| compound | symmetry | method | result |
|---|---|---|---|
| SrPb2S3 | Immm | r²SCAN+rVV10 | volume 27 Å³ per atom |
| W$_{3}$SeS$_{5}$ | C2/m | HSE06+D3 | formation energy -0.9 eV per atom |
| RbNa11Rh6F36 | P3 | r2SCAN | volume 13 Å³ per atom |
| HfAs$_{2}$O$_{5}$(1 1 0) | Pbcn | r2SCAN | surface energy 0.5 J/m² |